VAl3 in I4/mmm, Al on V's site paired with one V vacancy, D022 structure by PBEsol (remark: not checked against measurements; uses lower magnetic states in which it wasn't relaxed) => binding energy of the complex (energy cost of separating the pair) for V vacancy and Al on V's site 0.08 eV
OsSi in Pm-3m, Os on Si's site paired with one Si vacancy by RPBE (remark: not checked against measurements; uses lower magnetic states in which it wasn't relaxed) => binding energy of the complex (energy cost of separating the pair) for Si vacancy and Os on Si's site 0.32 eV
Cr on W's site beside O on Se's site in free-standing monolayer 2H-WSe2 by r2SCAN+rVV10 (remark: not checked against measurements) => binding energy of the complex (energy cost of separating the pair) for neutral pair from neutral constituents -0.08 eV
Mo5Si3 in I4/mcm, Mo-Si divacancy by r2SCAN (remark: not checked against measurements) => binding energy of the complex (energy cost of separating the pair) for Si vacancy and Mo vacancy -0.01 eV
Hf-doped 2H-WS2 monolayer (free-standing) with Hf replacing W and a neighbouring adsorbed H atom by rev-vdW-DF2 (remark: the same atoms are lower as another defect; not checked against measurements) => binding energy of the complex (energy cost of separating the pair) for neutral pair from neutral constituents 1.48 eV
V_Mo+H_ad defect complex in freestanding 2H-MoSe2 (monolayer) by rev-vdW-DF2 (remark: not checked against measurements) => binding energy of the complex (energy cost of separating the pair) for neutral pair from neutral constituents 2.04 eV
NbAl3 in I4/mmm, Al on Nb's site paired with one Nb vacancy, D022 structure by PBEsol (remark: not checked against measurements) => binding energy of the complex (energy cost of separating the pair) for Nb vacancy and Al on Nb's site 0.13 eV
WAl5 in P6322, W on Al's site paired with one Al vacancy by RPBE (remark: not checked against measurements) => binding energy of the complex (energy cost of separating the pair) for Al vacancy and W on Al's site 0.23 eV
Hf2Si in I4/mcm, Hf-Si divacancy by RPBE (remark: not checked against measurements) => binding energy of the complex (energy cost of separating the pair) for Si vacancy and Hf vacancy 0.50 eV
vacancy of P beside a vacancy of P in the same plane in free-standing monolayer phosphorene by HSE06 (remark: depends on the cell's size; not checked against measurements) => binding energy of the complex (energy cost of separating the pair) for neutral pair from neutral constituents 2.12 eV
TaSi2 in P6222, Ta-Si divacancy by RPBE (remark: not checked against measurements) => binding energy of the complex (energy cost of separating the pair) for Si vacancy and Ta vacancy 0.02 eV
a vacancy of S beside a vacancy of S in the same plane in free-standing monolayer 1T-PtS2 by rev-vdW-DF2 (remark: not checked against measurements) => binding energy of the complex (energy cost of separating the pair) for neutral pair from neutral constituents -0.03 eV